First-principles data

According to HSE, LaSbO₄(0 0 1) surface [C2/c] (8.2 Å film) has an electron affinity of 2.96 eV.

According to vdW-DF3-opt1, chalcopyrite MgSnSb₂(1 1 0) surface (9.2 Å film) has an electron affinity of 4.54 eV.

According to r²SCAN, ordered Si₀.₅Ge₀.₅(0 1 0) surface [Cm] (7.9 Å film, hydrogen-capped) has an electron affinity of 3.32 eV.

At the HSE level, an atomically thin sheet of CrClBr₂ [C2/m] (2 layers) shows an electron affinity of 4.47 eV.

At the r²SCAN level, In₄AlP₃Sb₂(1 0 0) surface [I4̄m2] (6.4 Å film) shows an electron affinity of 4.57 eV.

According to HISS, GaAl₄As₂Sb₃(1 0 0) surface [I4̄m2] (4.2 Å film) has an electron affinity of 3.66 eV.

According to GGA-PBEsol, AgZnPO₄(1 0 0) surface [I4̄] (5.1 Å film) has an electron affinity of 4.56 eV.

At the GGA-PBEsol level, the (11-20) surface of BeCd2ZnS4 [R3m] (7.7 Å film) shows an electron affinity of 3.98 eV.

At the GGA-PBEsol level, LaTlSSe(112̄0) surface [R3m] (4.3 Å film) shows an electron affinity of 2.42 eV.

According to DFT-LDA, an atomically thin sheet of MgI₂ [R3̄m] (2 layers) has an electron affinity of 3.44 eV.

According to OFR2, the (110) surface of PbBiO2Cl [Cmcm] (15.3 Å film) has an electron affinity of 2.95 eV.

According to HSE12s, the (010) surface of Rb2CaSn2Se4 [C2/m] (8.3 Å film) has an electron affinity of 2.77 eV.

According to DFT-LDA, the (110) surface of Cu2HgGeS2Te2 [Fmm2] (5.8 Å film) has an electron affinity of 5.21 eV.

According to GGA-PBEsol, the (100) surface of LiSrBi [P4/nmm] (7.2 Å film) has an electron affinity of 2.62 eV.

At the optB88-vdW level, the (001) surface of LiYF4 [I41/a] (10.7 Å film) shows an electron affinity of 2.00 eV.

According to rev-vdW-DF2, an atomically thin sheet of PH₄Br [P4/nmm] (2 layers) has an electron affinity of 3.67 eV.

According to rev-vdW-DF2, ordered Ga₀.₅Al₀.₅Sb(1 0 0) surface [Pmn2₁] (8.7 Å film) has an electron affinity of 4.05 eV.

According to optB88-vdW, the (11-20) surface of Na4HgP2 [R-3m] (12.4 Å film) has an electron affinity of 3.27 eV.

At the HSE12 level, MgMn₂F₆(0001) surface [R3̄] (20.3 Å film) (remark: doubtful: the cell's symmetry or starting geometry may have kept it from a lower structure) shows an electron affinity of 3.66 eV.

According to r²SCAN, the (100) surface of Ca2Ti2SnO8 [C2/m] (10.4 Å film) has an electron affinity of 0.58 eV.

At the HSE level, Ruddlesden-Popper Ba₂SnO₄(1 0 0) surface (4.2 Å film) shows an electron affinity of 1.49 eV.

At the GGA-PBEsol level, a (100) film of Al2BP3 (about 7 Å thick (on the ordered crystal's own axes), with Sb for the outermost P) shows an electron affinity of 4.78 eV.

According to TASK, EuHBr(1 0 0) surface [P4/nmm] (10.1 Å film) has an electron affinity of 0.63 eV.

At the r²SCAN+D3(BJ)-ATM level, wolframite-type GaNbO₄(0 0 1) surface (4.9 Å film) shows an electron affinity of 4.25 eV.

According to HSE12s, RaAg₂SnS₄(0 1 0) surface [I222] (7.2 Å film) has an electron affinity of 3.74 eV.

At the TM level, K₂PtH₄(1 0 0) surface [P4₂/mnm] (13.9 Å film) shows an electron affinity of 1.80 eV.

According to r²SCAN, LaSO(1 1 0) surface [Cmce] (8.0 Å film) has an electron affinity of 1.61 eV.

According to HSE03, ordered AlP₀.₄Sb₀.₆(112̄0) surface [R3m] (4.2 Å film) has an electron affinity of 3.57 eV.

At the r²SCAN+rVV10 level, a neutral Cl vacancy defect (next to 1 Mg and 2 Mn) in a sheet of Mg₂MnCl₆ (27-atom cell) (remark: doubtful) shows an electron affinity of 3.50 eV.

According to GGA-PBEsol, Pb₃S₂Se(0 1 0) surface [P2₁/m] (8.4 Å film) has an electron affinity of 3.46 eV.

At the rVV10 level, an atomically thin sheet of GeSbTe₃ [R3̄] (2 layers) shows an electron affinity of 4.67 eV.

At the GGA-PBEsol level, ordered LiTe₀.₅S₁.₅(0 1 0) surface [P2₁/c] (5.7 Å film) shows an electron affinity of 3.68 eV.